Computed values

* YLa$_4$Mg$_3$ (space group P4/mmm), Lu$_\text{Y}$, 1 of 4 replaced: OFR2 density of states within about 0.4 eV of the Fermi level 1.235 states/eV per atom